DFT results

Calculations on an O atom (bonded to 1 Ga and 2 Zn; 3.25 Å from the defect) at an O vacancy holding one H (charge -1; as H on metal; the missing O was bonded to 2 In and 2 Zn; nearest metals Zn at 1.9 Å, In at 2.0 Å, In at 2.5 Å, Zn at 2.8 Å and In at 3.5 Å) in InGaZnO4 (amorphous, quench rate = 270 K/ps) with LAK on r2SCAN geometries (remark: such values missed their lab check; a learned potential made the glass; metals trap two of the electrons, and in HSE06 such forms are almost never as stable as charge +1; includes a lasting rearrangement of the glass) yield a ¹⁷O quadrupole coupling C_Q (eQV_zz/h) of 4.06 MHz.